{"compound": "rhombohedral ZnInGaO₄ (IGZO)", "space_group": "R3m", "system": "iron-on-gallium substitution, ordered model, charge +1, 4 unpaired electrons", "method": "HSE06", "nearest-neighbor Fe–O distance [Å]": 1.85, "k_stretch(Fe–O) for the nearest O [eV/Å²]": 8.4, "d(Fe–O) for the 2nd closest O atom [Å]": 1.88, "k_stretch(Fe–O) for the 2nd closest O atom to Fe [eV/Å²]": 6.5, "iron–oxygen separation for the 3rd to 5th closest neighbouring oxygen atoms [Å]": 1.88, "radial force constant per pair for the 3rd to 5th shortest Fe–O distances [eV/Å²]": 7.0}
{"compound": "α-gallium sesquioxide", "space_group": "R3̄c", "system": "iron-on-gallium substitution, neutral, 5 unpaired electrons", "method": "PBEsol", "nearest-neighbor Fe–O distance (3 O atoms) [Å]": 1.93, "longitudinal force constant ΦL(Fe–O) for the 3 O atoms nearest to Fe [eV/Å²]": 6.4, "distance from Fe to each of its 4th through 6th closest O neighbors [Å]": 2.13, "Fe–O stretching force constant for the 4th to 6th nearest O atoms [eV/Å²]": 1.3}